Within v2-sregTM, the Li<sub>3</sub>AlGa<sub>2</sub>O<sub>6</sub> (010) surface (#8) (13.8 Å film) is found to have a computed bandgap of 1.8 eV.
A Rh<sub>Fe</sub> center in cubic perovskite strontium ferrate(IV) (#221) (12.5% Rh) was studied in PBEsol, where its unit-cell parameter a equals 3.798 angstrom, its average bond length at the dopant site (6 nearest neighbors) equals 1.971 angstrom and its relative change in volume per atom equals 0.903 %.
the BeZn<sub>3</sub>S<sub>4</sub> (100) surface (#121) (13.1 Å film) was studied in HSE06, where its surface formation energy equals 1.4 J m-2.
Within r2SCAN, a Sb<sub>Se</sub> center (site 4 of 4) in TiSnPt<sub>2</sub>Se<sub>8</sub> (#2) (1 in 16) is found to have a DOS within ~0.4 eV of E<sub>F</sub> of 0.253 states/eV per atom.
A Bi<sub>Se</sub> center in MgAgSe<sub>2</sub>O<sub>6</sub> (#12) (1 in 6) was studied in r2SCAN (remark: doubtful: the average over energy may be far from the value at the Fermi level itself, and can even change the other way), where its DOS within ~0.4 eV of E<sub>F</sub> equals 0.263 states/eV per atom.
the CdSn<sub>4</sub>Se<sub>5</sub> (100) surface (#139) (8.4 Å film) was studied in r2SCAN, where its E<sub>vac</sub> − E<sub>VBM</sub> equals 5.0 eV.
A V<sub>S</sub> (q = 0) center (4-fold site) in lacunar spinel Nb<sub>4</sub>GaS<sub>8</sub> (26-atom cell, from the pure elements) was studied in r2SCAN (remark: doubtful: it includes the strain energy of another functional's geometry), where its formation energy equals 3.0 eV.
Ru<sub>7</sub>CuAl<sub>6</sub> (#123) was studied in HSE06, where its formation energy per atom equals -0.6 eV atom⁻¹.
Fe<sub>2</sub>Al<sub>3</sub> (#139) was studied in MACE-MPA-0 (machine-learned potential), where its bulk elastic modulus equals 149 GPa.
Within r2SCAN, Al substituting for Cu in Ca2CuO3 (Immm) (1 in 5) (remark: doubtful) is found to have a substitution energy of -3.5 eV.
Within PBEsol, TiCu<sub>7</sub>Au<sub>2</sub> (#12) is found to have a formation energy per atom of -0.1 eV atom⁻¹.
La<sub>5</sub>P<sub>4</sub>As (#71) was studied in PBEsol, where its lowest zone-center optical phonon frequency (negative if imaginary) equals 68.89 cm^-1.
Pb6SSe3Te2 (C2/m) was studied in LDA (remark: doubtful: it includes the strain energy of another functional's geometry), where its formation energy per atom equals -0.4 eV atom⁻¹.
Within r2SCAN, a Zn<sub>Ge</sub> (q = 0) center in CaZnGe (#194) (24-atom cell, from the pure elements) is found to have a formation energy of 1.4 eV.
Within HSE06, a (10-10)-oriented slab of Ta<sub>2</sub>W<sub>9</sub>Mo (about 8 Å thick ({211} on the underlying cubic axes)) is found to have a WF of 4.3 eV.
the V<sub>3</sub>Ru (001) surface (#63) (6.3 Å film) was studied in HSE03, where its computed bandgap equals 0.0 eV.
Within BEEF-vdW, Ta<sub>2</sub>WMo (#123) (remark: doubtful: it includes the strain energy of another functional's geometry) is found to have a formation energy per atom of -0.1 eV atom⁻¹.
Within PBEsol, Ba<sub>5</sub>CaMg<sub>4</sub> (#123) is found to have a formation energy per atom of 0.0 eV atom⁻¹.
Within HSE06, the Ru<sub>2</sub>NiCuAl<sub>4</sub> (100) surface (#107) (8.0 Å film) is found to have a computed bandgap of 0.0 eV.
Within r2SCAN, In3GaAl6As6Sb4 (C2) is found to have a formation energy per atom of -0.4 eV atom⁻¹.
MnFeAl (#129) was studied in r2SCAN (remark: doubtful), where its formation energy per atom equals -0.2 eV atom⁻¹.
Within LDA, a V<sub>O</sub> (q = 0) center in NaCd<sub>2</sub>GaO<sub>4</sub> (#121) (40-atom cell, from the pure elements) (remark: doubtful: it includes the strain energy of another functional's geometry) is found to have a formation energy of 3.5 eV.
An As<sub>Se</sub> center (site 4 of 4) in lanthanum diselenide (#28) (1 in 16) was studied in r2SCAN, where its unit-cell parameter a equals 8.475 angstrom, its b lattice parameter equals 4.253 angstrom, its c-axis lattice parameter equals 8.714 angstrom, its average bond length at the dopant site (2 nearest neighbors) equals 2.486 angstrom and its relative change in volume per atom equals -0.456 %.
Within LDA, a (001)-oriented slab of Au<sub>3</sub>Cu<sub>2</sub> (about 13 Å thick ({111} on the underlying tetragonal axes), with Ag for the outermost Au) (remark: doubtful) is found to have a DOS within ~0.2 eV of E<sub>F</sub> of 0.319 states/eV per atom.